Relaxed structures from a DFT study of an extra He atom in amorphous Ta2N

They can include metastable forms, forms that only their symmetry keeps from distorting, and reference structures, such as a clean host or a free molecule. Many lattices were held, and may come from another functional. Learned potentials proposed many of the starting structures, and made any amorphous part.

A cell of the glass with one added He atom (1 He, 36 N and 72 Ta atoms), relaxed in r2SCAN:
109
Lattice="11.782 -0.0307 0.1631 -0.0304 11.4613 0.0412 0.1618 0.0413 11.2557" pbc="T T T"
Ta 4.831 3.192 0.196
Ta 1.916 2.343 0.252
Ta 10.635 2.277 0.444
Ta 1.918 6.972 0.417
Ta 5.597 0.282 0.474
Ta 3.401 9.433 0.56
Ta 0.36 4.594 0.705
Ta 6.212 8.93 0.908
Ta 9.191 9.586 0.9
N 6.182 6.625 0.979
Ta 7.571 2.548 1.095
Ta 10.844 7.267 1.383
Ta 0.645 11.27 1.486
Ta 3.043 4.716 1.743
N 5.583 1.997 1.753
Ta 9.429 4.752 1.956
Ta 9.153 0.523 2.209
Ta 3.376 0.813 2.192
Ta 4.382 7.265 2.218
N 11.074 1.325 2.283
N 2.841 2.769 2.323
Ta 7.758 7.057 2.287
N 6.23 10.537 2.294
N 2.473 10.393 2.362
N 2.446 6.569 2.553
N 9.496 8.306 2.591
Ta 5.738 5.005 2.713
Ta 1.686 8.52 2.737
N 11.178 4.092 2.837
Ta 0.85 2.702 2.855
Ta 0.563 5.835 3.216
Ta 6.143 0.882 3.37
Ta 4.563 9.815 3.366
Ta 7.736 9.78 3.517
Ta 10.891 9.485 3.569
N 8.78 5.181 3.857
Ta 7.569 3.436 4.093
N 9.45 10.891 4.102
Ta 11.127 0.772 4.29
Ta 3.582 3.175 4.263
N 5.581 3.362 4.343
Ta 9.903 6.924 4.305
N 7.874 7.708 4.393
Ta 1.598 10.621 4.36
Ta 3.127 6.194 4.517
Ta 5.816 7.633 4.641
Ta 10.268 3.889 4.81
Ta 3.927 0.538 5.05
N 0.099 2.53 5.007
Ta 8.479 0.966 5.16
N 11.38 5.782 5.321
N 10.446 8.599 5.436
Ta 7.85 5.807 5.64
Ta 1.074 4.334 5.746
Ta 0.604 7.771 5.798
N 3.215 4.485 5.926
Ta 5.33 4.916 5.905
Ta 3.438 8.959 5.969
N 4.442 6.996 6.06
Ta 6.216 10.443 6.07
Ta 1.43 1.231 6.164
Ta 5.906 1.925 6.195
N 2.49 10.881 6.323
Ta 8.463 8.462 6.391
N 8.343 10.533 6.485
Ta 10.524 10.491 6.478
Ta 8.109 3.392 6.998
Ta 10.774 2.194 7.086
Ta 10.536 5.55 7.29
N 1.212 2.885 7.374
Ta 3.107 6.064 7.429
N 2.037 8.072 7.416
N 11.819 0.326 7.59
Ta 3.375 3.006 7.617
Ta 5.883 7.616 7.605
N 4.815 9.473 7.642
Ta 4.001 0.046 7.708
Ta 8.262 0.587 7.839
Ta 1.188 10.072 7.806
N 6.132 0.413 7.856
N 7.864 8.229 8.345
Ta 8.133 6.111 8.488
Ta 5.559 4.883 8.694
Ta 0.488 4.039 8.85
Ta 0.757 7.113 8.811
Ta 9.937 8.558 8.898
N 7.448 4.06 9.019
Ta 6.313 2.18 9.246
Ta 3.284 8.697 9.153
Ta 9.315 2.994 9.432
N 4.415 3.285 9.387
Ta 5.941 10.337 9.447
Ta 11.193 0.274 9.517
Ta 2.89 4.792 9.961
Ta 2.726 11.447 10.174
N 0.909 5.672 10.281
N 5.143 8.621 10.31
N 10.063 10.181 10.324
Ta 10.178 5.728 10.353
N 10.933 7.633 10.467
He 7.533 7.928 10.543
Ta 8.533 0.466 10.632
Ta 4.833 6.613 10.747
Ta 0.548 9.243 10.72
N 0.675 1.065 10.796
Ta 7.308 5.009 11.062
N 7.355 10.313 11.052
N 3.89 1.359 11.309
N 9.19 3.953 11.365

A cell of the glass with one added He atom (1 He, 36 N and 72 Ta atoms), relaxed in r2SCAN:
109
Lattice="11.782 -0.0307 0.1631 -0.0304 11.4613 0.0412 0.1618 0.0413 11.2557" pbc="T T T"
N 8.97 3.893 0.147
Ta 4.808 3.277 0.203
Ta 5.438 0.309 0.266
Ta 1.858 2.464 0.349
Ta 1.928 7.013 0.421
Ta 10.607 2.292 0.53
Ta 3.348 9.468 0.626
Ta 0.343 4.61 0.692
Ta 6.343 9.177 0.819
N 6.168 6.669 0.934
Ta 9.283 9.45 0.966
Ta 7.512 2.472 1.07
Ta 10.847 7.232 1.444
N 5.441 1.883 1.606
Ta 0.662 11.325 1.582
Ta 3.055 4.788 1.743
Ta 9.408 4.724 1.981
Ta 3.416 0.846 2.176
Ta 4.43 7.321 2.173
Ta 9.113 0.546 2.252
N 2.867 2.806 2.27
Ta 7.724 7.075 2.272
N 6.249 10.627 2.266
N 11.044 1.335 2.37
N 2.476 10.443 2.421
N 2.459 6.614 2.535
N 9.517 8.269 2.689
Ta 5.761 5.041 2.752
Ta 1.712 8.548 2.807
Ta 0.867 2.707 2.907
N 11.182 4.093 2.858
Ta 0.548 5.863 3.221
Ta 6.149 0.934 3.339
Ta 4.597 9.852 3.37
Ta 7.721 9.771 3.531
Ta 10.917 9.468 3.65
N 8.76 5.18 3.887
Ta 7.594 3.395 4.079
N 9.432 10.872 4.088
Ta 3.584 3.193 4.215
N 5.6 3.289 4.298
Ta 11.092 0.755 4.351
Ta 9.877 6.93 4.375
N 7.854 7.698 4.424
Ta 1.601 10.658 4.405
Ta 3.104 6.19 4.487
Ta 5.798 7.644 4.616
Ta 10.278 3.913 4.828
N 0.085 2.532 5.042
Ta 3.927 0.566 5.061
Ta 8.476 0.932 5.202
N 11.378 5.814 5.358
N 10.429 8.607 5.537
Ta 7.823 5.819 5.678
Ta 1.045 4.364 5.758
Ta 5.32 4.894 5.849
Ta 0.653 7.765 5.778
N 3.192 4.502 5.871
Ta 3.459 8.99 5.946
N 4.366 6.962 5.977
Ta 6.223 10.459 5.973
Ta 1.469 1.288 6.167
Ta 5.895 1.942 6.219
Ta 8.392 8.524 6.433
N 2.547 10.919 6.385
N 8.4 10.601 6.514
Ta 10.523 10.489 6.614
Ta 8.071 3.402 7.044
Ta 10.784 2.219 7.124
Ta 10.467 5.569 7.323
N 1.226 2.922 7.42
Ta 3.041 6.093 7.411
N 1.997 8.132 7.425
Ta 3.412 3.119 7.496
Ta 5.761 7.519 7.494
N 11.86 0.366 7.622
N 4.78 9.415 7.71
N 6.28 0.218 7.781
Ta 4.11 11.393 7.842
Ta 1.269 10.177 7.89
Ta 8.379 0.623 7.954
N 7.598 8.32 8.38
Ta 5.57 4.801 8.629
Ta 8.026 6.218 8.608
Ta 0.46 4.173 8.813
Ta 0.671 7.209 8.845
N 7.434 4.053 9.056
Ta 6.039 1.934 9.168
Ta 3.275 8.647 9.207
Ta 6.44 9.934 9.177
Ta 9.514 8.845 9.261
He 2.398 1.86 9.356
N 4.329 3.263 9.395
Ta 11.175 0.439 9.543
Ta 9.25 2.966 9.484
N 4.597 0.339 9.754
Ta 2.889 4.881 9.966
N 0.903 5.757 10.298
Ta 2.471 11.409 10.283
Ta 10.071 5.815 10.354
N 10.845 7.694 10.481
N 5.081 8.969 10.456
Ta 4.878 6.757 10.624
N 10.374 10.37 10.624
Ta 8.481 0.182 10.655
N 8.028 9.456 10.661
Ta 0.478 9.293 10.774
N 0.655 1.095 10.92
Ta 7.233 4.991 11.11

A cell of the glass with one added He atom (1 He, 36 N and 72 Ta atoms), relaxed in r2SCAN:
109
Lattice="11.5272 -0.1312 -0.1711 -0.134 11.6302 0.1434 -0.1839 0.1497 11.1985" pbc="T T T"
N 4.23 2.054 0.057
N 0.543 0.23 0.206
Ta 10.609 3.991 0.153
Ta 1.847 1.963 0.283
Ta 11.167 6.895 0.294
Ta 6.881 7.658 0.295
N 8.546 3.635 0.526
Ta 4.441 6.331 0.574
N 5.137 4.413 0.766
N 8.996 7.467 0.79
Ta 2.266 8.36 0.777
Ta 1.821 5.004 0.923
Ta 5.788 1.026 1.012
Ta 4.804 9.899 1.055
Ta 10.634 1.217 1.153
N 0.292 8.811 1.264
Ta 8.757 5.537 1.645
N 2.781 10.325 1.583
He 9.914 9.521 1.727
Ta 3.801 3.226 1.818
N 4.07 7.947 1.902
Ta 8.289 11.38 1.95
Ta 0.746 10.769 2.077
Ta 8.156 2.559 2.319
N 10.425 3.175 2.323
Ta 5.977 4.771 2.723
Ta 8.347 8.474 2.661
Ta 3.168 0.406 2.787
N 7.005 0.898 2.822
N 2.233 4.284 2.885
Ta 0.89 2.627 3.025
Ta 3.278 6.176 3
Ta 0.182 5.245 3.14
Ta 5.84 7.736 3.24
Ta 0.599 7.943 3.198
Ta 3.268 9.149 3.442
Ta 6.092 10.612 3.403
N 7.997 4.477 3.48
N 11.249 9.882 3.46
Ta 5.421 1.936 3.687
Ta 10.529 0.182 4.029
N 8.525 10.491 4.009
Ta 9.734 3.514 4.434
Ta 8.125 6.386 4.456
N 3.697 1.413 4.689
Ta 3.161 3.709 4.69
N 11.331 2.012 4.822
Ta 10.036 8.976 4.845
Ta 7.707 0.797 5.04
Ta 1.231 10.118 5.078
Ta 2.066 6.531 5.208
Ta 6.763 3.668 5.332
Ta 4.947 5.856 5.313
Ta 4.261 11.021 5.289
Ta 1.725 1.239 5.381
N 6.237 7.509 5.383
N 0.5 8.103 5.35
Ta 10.77 6.216 5.537
Ta 7.286 9.297 5.691
N 3.021 9.318 5.795
N 8.448 2.658 6.055
N 4.718 4.015 6.256
Ta 0.483 3.884 6.376
Ta 4.571 1.878 6.557
N 2.461 2.901 6.58
N 9.283 9.742 6.556
Ta 10.137 1.645 6.694
Ta 4.591 8.344 6.709
N 1.038 5.966 6.931
Ta 7.176 6.508 7.085
Ta 11.211 10.65 7.102
Ta 9.002 4.467 7.342
Ta 1.571 8.151 7.316
Ta 2.89 4.822 7.468
Ta 5.778 11.021 7.525
Ta 9.408 7.949 7.581
Ta 2.672 10.843 7.614
Ta 7.313 1.836 7.811
Ta 8.558 10.958 7.988
N 0.115 2.443 8.128
Ta 5.732 4.012 8.148
N 3.373 7.377 8.233
Ta 2.17 1.752 8.331
Ta 11.22 6.002 8.389
N 9.142 1.347 8.719
Ta 6.848 8.803 8.818
N 7.092 5.319 8.927
N 1.103 11.425 8.879
Ta 5.12 6.499 9.081
N 10.291 10.404 9.159
N 9.804 4.542 9.254
Ta 11.054 0.807 9.363
Ta 4.626 1.217 9.478
Ta 0.754 3.836 9.497
Ta 3.874 9.096 9.537
Ta 0.501 9.238 9.491
N 6.647 2.753 9.613
N 10.296 7.706 9.587
Ta 8.519 6.457 9.827
Ta 2.19 6.659 9.831
Ta 3.613 4.053 10.217
Ta 6.643 11.121 10.39
N 0.391 5.652 10.541
Ta 9.091 9.372 10.464
Ta 8.276 1.925 10.621
N 5.674 9.354 10.618
Ta 2.233 11.226 10.712
Ta 6.617 4.533 10.908
N 8.678 11.398 11.187

A cell of the glass with one added He atom (1 He, 36 N and 72 Ta atoms), relaxed in r2SCAN:
109
Lattice="11.5272 -0.1312 -0.1711 -0.134 11.6302 0.1434 -0.1839 0.1497 11.1985" pbc="T T T"
N 4.308 2.127 0.023
N 0.605 0.222 0.19
Ta 11.084 6.874 0.205
Ta 2.001 1.88 0.318
Ta 6.823 7.829 0.298
Ta 4.428 6.347 0.534
N 8.59 3.736 0.558
Ta 10.665 3.99 0.578
N 5.173 4.451 0.737
N 8.982 7.599 0.752
Ta 2.208 8.32 0.754
Ta 1.82 4.994 0.926
Ta 5.813 1.049 1.009
Ta 4.735 9.98 0.964
Ta 10.715 1.199 1.196
N 0.198 8.77 1.253
Ta 8.625 5.72 1.634
N 2.717 10.286 1.571
Ta 3.85 3.256 1.812
N 4.051 7.952 1.846
Ta 8.36 11.394 1.869
Ta 0.669 10.7 2.045
Ta 8.194 2.608 2.315
N 10.461 3.189 2.487
Ta 8.397 8.657 2.57
Ta 3.188 0.382 2.728
Ta 5.997 4.802 2.689
N 7.051 0.919 2.785
N 2.279 4.268 2.868
Ta 3.26 6.203 2.977
Ta 0.941 2.578 3.084
Ta 5.864 7.766 3.153
Ta 0.543 7.907 3.172
Ta 0.279 5.208 3.259
Ta 6.12 10.605 3.316
Ta 3.254 9.128 3.399
N 11.19 9.841 3.431
N 8.023 4.515 3.494
Ta 5.437 1.951 3.668
Ta 10.531 0.181 4.011
N 8.525 10.53 3.994
Ta 9.716 3.536 4.507
Ta 8.135 6.427 4.459
N 3.709 1.415 4.66
Ta 3.17 3.733 4.691
Ta 10.005 8.976 4.841
N 11.346 2.016 4.861
Ta 7.687 0.804 4.965
Ta 1.214 10.106 5.035
Ta 2.097 6.601 5.217
Ta 4.26 11.021 5.24
Ta 6.783 3.708 5.324
Ta 4.932 5.885 5.279
N 6.21 7.556 5.289
N 0.477 8.119 5.345
Ta 1.755 1.227 5.384
Ta 10.781 6.241 5.529
N 3.017 9.302 5.718
Ta 7.253 9.337 5.652
N 8.424 2.634 6.063
N 4.712 4.045 6.247
Ta 4.577 1.896 6.546
Ta 0.46 3.886 6.517
N 2.444 2.902 6.566
N 9.258 9.747 6.552
Ta 10.104 1.612 6.684
Ta 4.559 8.358 6.696
N 1.02 5.948 6.91
Ta 7.086 6.604 7.031
Ta 11.182 10.633 7.075
Ta 8.961 4.733 7.254
Ta 1.519 8.14 7.331
Ta 2.886 4.863 7.467
Ta 9.383 7.946 7.539
Ta 5.739 11.048 7.499
Ta 2.644 10.829 7.582
Ta 7.279 1.851 7.771
Ta 8.525 10.932 7.998
N 0.133 2.37 8.082
Ta 5.744 4.065 8.132
N 3.323 7.323 8.213
Ta 2.163 1.752 8.336
Ta 11.226 5.992 8.397
N 9.103 1.303 8.608
Ta 6.801 8.853 8.772
N 1.072 11.425 8.84
He 9.165 3.7 8.933
N 7.2 5.358 8.856
Ta 5.096 6.511 9.055
N 10.268 10.402 9.177
Ta 11.029 0.765 9.368
Ta 4.576 1.199 9.49
N 10.261 7.715 9.528
Ta 3.818 9.05 9.512
Ta 0.438 9.207 9.472
N 6.794 2.864 9.55
Ta 0.66 3.719 9.606
Ta 2.132 6.597 9.833
Ta 8.371 6.714 9.81
Ta 3.613 4.073 10.192
Ta 6.662 11.179 10.381
N 10.491 2.509 10.492
N 5.622 9.445 10.529
Ta 8.335 2.006 10.566
N 0.226 5.53 10.558
Ta 9.113 9.58 10.739
Ta 2.222 11.154 10.675
Ta 6.658 4.601 10.892
N 8.802 11.622 11.099

A cell of the glass with one added He atom (1 He, 36 N and 72 Ta atoms), relaxed in r2SCAN:
109
Lattice="11.5952 0.0112 0.1437 0.0127 11.5735 0.2392 0.1393 0.2396 11.2834" pbc="T T T"
Ta 4.68 2.83 0.273
N 1.655 6.501 0.327
Ta 6.436 5.433 0.51
Ta 11.238 7.284 0.508
Ta 3.726 10.164 0.501
Ta 0.822 10.27 0.572
N 6.495 1.702 0.767
Ta 6.406 9.87 0.776
Ta 9.454 9.757 0.973
Ta 3.39 5.39 1.157
Ta 2.452 1.138 1.282
N 9.348 7.573 1.258
Ta 1.027 3.683 1.446
N 10.852 5.062 1.537
Ta 8.027 0.507 1.832
N 5.161 4.347 1.756
Ta 1.965 7.708 1.92
Ta 8.672 5.387 1.989
Ta 7.459 7.785 1.997
Ta 4.998 0.637 2.101
Ta 10.01 2.978 2.26
Ta 6.868 3.07 2.326
Ta 4.597 7.854 2.382
N 7.964 9.916 2.54
Ta 11.482 0.478 2.765
Ta 11.555 9.089 3.132
Ta 2.808 10.298 3.14
Ta 3.97 3.319 3.216
N 8.335 2.068 3.352
Ta 5.935 5.531 3.508
Ta 10.975 5.906 3.464
Ta 6.098 9.954 3.601
N 0.958 7.298 3.816
N 6.451 7.644 3.763
Ta 2.133 5.362 3.896
N 9.934 7.929 3.888
N 6.035 3.555 4.119
Ta 2.441 1.179 4.246
N 4.266 9.028 4.224
N 2.163 3.24 4.262
Ta 9.153 9.896 4.285
Ta 0.115 3.18 4.503
He 6.733 1.224 4.646
Ta 8.481 3.89 4.567
Ta 9.506 1.13 4.67
Ta 8.324 6.871 4.722
Ta 2.369 8.247 5.011
N 0.315 5.2 5.091
Ta 0.436 10.758 5.241
N 2.478 10.557 5.29
Ta 5.393 7.725 5.486
Ta 11.075 7.892 5.647
Ta 5.399 2.576 5.748
N 8.385 11.314 5.818
N 3.737 1.267 5.929
N 10.072 2.857 5.851
Ta 4.059 5.368 5.927
Ta 4.431 10.857 5.867
Ta 2.525 3.074 6.403
Ta 10.171 5.276 6.472
Ta 7.096 9.818 6.458
N 7.297 2.932 6.567
Ta 6.904 5.192 6.699
Ta 1.491 5.796 6.788
Ta 11.499 1.459 7.062
N 5.095 9.17 7.07
N 5.238 6.435 7.288
Ta 9.82 10.677 7.277
Ta 7.311 0.69 7.405
Ta 9.044 7.97 7.533
Ta 0.979 8.942 7.519
N 0.303 10.96 7.688
N 9.46 1.038 7.777
Ta 9.08 3.067 7.782
Ta 3.584 7.732 7.827
Ta 4.122 1.175 7.979
N 1.865 1.853 8.027
Ta 6.484 7.809 8.297
Ta 0.425 3.656 8.446
Ta 6.248 3.051 8.517
N 1.541 7.127 8.481
N 2.752 9.559 8.467
N 10.15 4.699 8.641
Ta 11.065 6.672 8.819
Ta 4.782 10.209 8.924
Ta 8.16 5.381 9.076
Ta 1.886 11.36 9.086
Ta 5.026 5.487 9.264
Ta 7.813 10.021 9.44
N 4.664 2.141 9.694
Ta 10.804 9.542 9.705
Ta 9.311 0.746 9.804
N 3.667 7 9.816
Ta 1.961 5.601 9.894
Ta 2.573 2.667 9.958
N 6.44 4.281 10.223
Ta 6.217 0.783 10.253
Ta 2.253 8.518 10.274
N 3.572 4.474 10.548
N 0.802 3.701 10.622
Ta 8.714 7.625 10.562
N 1.835 0.785 10.681
Ta 5.33 7.913 10.773
Ta 10.567 4.762 10.863
Ta 8.142 3.143 11.026
N 10.864 11.276 10.986
N 8.574 5.366 11.135
N 8.074 11.289 11.297
Ta 11.459 1.715 11.36

A cell of the glass with one added He atom (1 He, 36 N and 72 Ta atoms), relaxed in r2SCAN:
109
Lattice="11.5952 0.0112 0.1437 0.0127 11.5735 0.2392 0.1393 0.2396 11.2834" pbc="T T T"
Ta 4.669 2.842 0.295
Ta 6.445 5.418 0.447
N 1.508 6.394 0.353
Ta 3.49 10.483 0.403
Ta 11.134 7.305 0.548
Ta 0.719 10.285 0.652
Ta 6.297 9.985 0.822
N 6.462 1.786 0.912
Ta 3.5 5.651 0.882
Ta 9.393 9.773 0.987
N 9.256 7.602 1.273
Ta 2.335 1.333 1.436
Ta 1.073 4.105 1.421
N 10.739 5.103 1.535
N 5.07 4.418 1.68
Ta 7.969 0.577 1.912
Ta 8.607 5.391 2.025
Ta 1.816 7.694 1.958
Ta 7.372 7.809 1.988
N 4.659 10.23 2.17
Ta 4.974 0.707 2.289
Ta 10.006 2.988 2.263
Ta 4.388 8.076 2.475
N 7.921 9.967 2.509
Ta 6.745 3.135 2.563
Ta 11.402 0.441 2.847
Ta 3.707 3.369 2.991
Ta 11.503 9.128 3.222
Ta 2.7 10.357 3.237
Ta 5.701 5.666 3.322
N 8.29 2.148 3.466
Ta 10.959 5.891 3.501
N 6.26 7.671 3.727
Ta 6.165 9.834 3.749
Ta 2.121 5.536 3.889
N 0.837 7.331 3.888
N 9.857 7.949 3.925
N 5.408 3.835 4.266
Ta 9.093 9.931 4.276
Ta 2.54 1.203 4.354
Ta 0.383 3.13 4.426
N 4.102 9.173 4.477
Ta 8.679 3.994 4.584
Ta 9.495 1.149 4.711
N 2.534 3.447 4.687
Ta 8.236 6.953 4.737
N 0.398 5.132 5.099
Ta 2.332 8.111 5.075
Ta 0.472 10.743 5.279
Ta 5.275 7.7 5.547
Ta 5.428 2.342 5.606
Ta 11.013 7.881 5.689
N 10.291 2.772 5.785
Ta 4.206 5.066 5.756
Ta 4.695 10.915 5.849
N 8.429 11.279 5.861
N 3.737 1.242 6.029
N 7.283 2.864 6.437
Ta 10.289 5.31 6.47
Ta 7.146 9.715 6.489
He 2.924 10.51 6.587
Ta 2.606 3.032 6.741
Ta 6.894 5.125 6.656
Ta 1.533 5.769 6.829
Ta 11.58 1.424 7.033
N 5.112 9.098 7.138
N 5.196 6.341 7.235
Ta 7.29 0.643 7.32
Ta 9.836 10.648 7.319
Ta 0.948 8.89 7.547
Ta 9.091 3.048 7.616
Ta 9.04 7.925 7.567
N 0.313 10.914 7.729
N 9.488 1.033 7.771
Ta 3.56 7.65 7.895
Ta 4.159 1.093 8.065
N 1.837 1.691 8.167
Ta 6.502 7.694 8.333
Ta 6.242 3.01 8.447
Ta 0.377 3.597 8.496
N 1.532 7.092 8.531
N 2.731 9.499 8.544
N 10.134 4.661 8.609
Ta 11.065 6.647 8.854
Ta 4.845 10.134 8.963
Ta 8.153 5.274 9.053
Ta 4.993 5.439 9.22
Ta 1.853 11.274 9.187
Ta 7.808 9.998 9.476
Ta 9.291 0.813 9.814
N 4.68 2.078 9.761
Ta 10.771 9.545 9.757
Ta 1.95 5.529 9.876
Ta 2.587 2.588 10.004
N 3.658 6.932 10.024
Ta 6.282 0.812 10.249
N 6.445 4.239 10.175
Ta 2.236 8.482 10.351
N 3.585 4.424 10.487
N 0.816 3.678 10.627
Ta 8.683 7.572 10.562
N 1.921 0.696 10.832
Ta 10.53 4.728 10.841
Ta 5.371 7.974 10.801
N 10.813 11.336 11.011
Ta 8.1 3.147 11.129
N 8.562 5.358 11.142
N 8.051 11.318 11.329
Ta 11.439 1.764 11.43
